DFT results

## reaction NbH3Cp2* → NbH3(cyclo[CCHCHCHCH])(Cp)* + H* on Si-terminated NbSi2(10-12)
harmonic transition-state theory on RPBE//rev-vdW-DF2 results
remark: the barrier may be far too high, as the path may not begin at the reactant's lowest pose
log10 of the forward rate constant in s⁻¹ at 200 °C: 5.7
log10 of the forward rate constant in s⁻¹ at 300 °C: 7.0
log10 of the forward rate constant in s⁻¹ at 400 °C: 7.8
base-10 logarithm of the per-site reverse rate constant in s⁻¹ at 300 °C and unit coverages: 3.4
log10 of the reaction probability per incident gas molecule at 300 °C: -9.7

## sinoite (Si2N2O), Ti dopant on a Si site (Ti_Si), lowest-energy structure taken separately for each charge
r²SCAN results
remark: not checked against measurements
charge-state transition level (1-/0) referenced to the VBM: 3.92 eV
∂(ε(0/-1) − E_VBM)/∂P: 31 meV/GPa
pressure coefficient of EC − ε(0/-1): 35 meV/GPa

## InGaZnO4 (amorphous, low density, 4.75 g/cm³), hydroxyl's O at interstitial H (charge -1; with two electrons trapped on metals)
HSE06 on r²SCAN geometries results
remark: such values missed their lab check; a learned potential made the glass; some sites may ionize in a larger cell; some sites include a lasting rearrangement of the glass; most sites are probably less stable than at charge +1
average absolute ¹⁷O quadrupole coupling constant C_Q for 32 sites: 6.13 MHz
lowest absolute value of C_Q(¹⁷O) across 32 sites: 4.14 MHz
largest absolute ¹⁷O NQCC (C_Q) of 32 oxygen sites: 7.87 MHz
spread (1 s.d.) in the absolute value of the nuclear quadrupole coupling constant C_Q of ¹⁷O among 32 sites: 0.82 MHz
average absolute ¹⁷O quadrupole coupling constant C_Q for the 4 sites where O is bonded to 2 In and 1 Zn: 6.35 MHz
average absolute ¹⁷O quadrupole coupling constant C_Q for the 6 sites where O is bonded to 1 In and 1 Ga: 6.22 MHz

## a-SiO2 (4.1 OH/nm²), reaction O-H* + TiCl4 → O-TiCl3* + HCl at a full inhibitor layer of bis(dimethylamino)dimethylsilane (bound by SiMe2(NMe2)2 + H* → SiC4H12N* + C2H7N; 2.1 per nm²), 1.45 nm² of surface per supercell
r²SCAN+rVV10 results
remark: one patch of a glass that a learned potential made; the slab has a lower form
reacting H-Cl distance at the transition state: 1.40 Å
reacting Ti-O distance at the transition state: 1.93 Å
reacting O-H distance at the transition state: 1.42 Å
reacting Ti-Cl distance at the transition state: 2.86 Å

## bond scission of adsorbed SiHCH3 that gives CH3* and SiH* on Si-terminated WSi2(112) with the tetragonal crystal structure
RPBE//rev-vdW-DF2 results
remark: the surface itself rearranges
activation barrier relative to the adsorbed reactant: 1.10 eV

## BN on Ru(10-15)
RPBE//rev-vdW-DF2 results
remark: the same calculation in rev-vdW-DF2 missed its lab check
formation energy referenced to gas-phase BH3, NH3 and H2: -1.64 eV

## MgZn2-type Re2Zr, r2SCAN-relaxed structure
GGA-PBEsol results
ρλ along the a axis at constant λ: 12.0 ×10⁻¹⁶ Ω m²
resistivity–mean free path product for transport along c, constant-λ approximation: 10.5 ×10⁻¹⁶ Ω m²
resistivity × mean free path (constant MFP, based on direction-averaged conductivity): 11.5 ×10⁻¹⁶ Ω m²

## freestanding (110)-oriented tetragonal Hf0.5Zr0.5O2 (P42/nmc) thin film with a thickness of 2 cation layers, indexed on a 3.6 × 3.6 × 5.2 Å cell, Hf and Zr in alternate planes, in-plane lattice relaxed, with areas as cut, bare, held to its symmetry
r²SCAN+rVV10 results
remark: not checked against measurements; the film left that phase as it relaxed, and what it became depends on the search; the k-mesh can miss a band edge
IP (average of both sides): 7.80 eV
depth of the conduction band minimum below the vacuum level, averaged over both faces: 6.39 eV
computed Eg (counting any surface states): 1.4 eV

## unsupported GaN(110) film (NaCl structure, Fm-3m, 7 cation layers), nothing adsorbed on either face
r²SCAN+rVV10 results
remark: not checked against measurements; it may have no barrier to the lower form; only metastable
interlayer spacing between cation layers 1 and 2 (numbered from the surface, averaged over both faces): 1.308 Å
interlayer spacing between cation layers 2 and 3 (numbered from the surface, averaged over both faces): 1.617 Å
interlayer spacing between cation layers 3 and 4 (numbered from the surface, averaged over both faces): 1.463 Å

## cubic AlSb (F-43m, No. 216), B substituting for Al at an intrinsic stacking fault (ISF) on (111), in the q = 0 charge state
r²SCAN (VASP) results
relaxation volume far from the fault: -25.9 Å³

## zinc-blende ZnS (F-43m), interstitial H, in its lowest form at each charge
HSE results
remark: not checked against measurements
minimum eigenvalue of the elastic dipole tensor P(q = +1), electron chemical potential at the VBM (positive for a defect that expands the host): 5.7 eV
middle principal elastic dipole moment at charge +1, Fermi level at VBM (sign convention: positive expands the crystal): 5.7 eV
largest principal elastic dipole component, q = +1, Fermi level referenced to and set at the VBM (positive sign for lattice dilation): 8.7 eV

## O-site Cl dopant in amorphous InGaZnO (In/Ga/Zn = 3/2/1), threefold O site in the pristine host, with Ga at 1.84 Å and In at 2.08 and 2.11 Å
HSE results
remark: a learned potential made the glass; not checked against measurements; one site in one model; the ion has left its site, so it's more like an interstitial near a neutral vacancy
charge-state transition level (1-/1+) under the CBM: -1.13 eV